Calculated properties

low-density amorphous InGaZnO4 (5.53 g/cm³), O atom (neighbours Ga at 1.88 Å (which has 4 O), Zn at 2.02 Å (4 O), Zn at 2.18 Å (6 O), In at 2.23 Å (5 O); 3.04 Å from the defect) at an O vacancy (charge +1; the missing O was bonded to 2 In and 1 Ga; nearest metals In at 2.0 Å, Ga at 2.0 Å, In at 2.7 Å, Ga at 2.9 Å and Zn at 3.3 Å); HSE06 on r2SCAN geometries (remark: a learned potential made the glass; this form is never the stable one in HSE06); net s spin on the atom (in its PAW sphere) 0.005 electrons; net p spin on the atom (in its PAW sphere) 0.085 electrons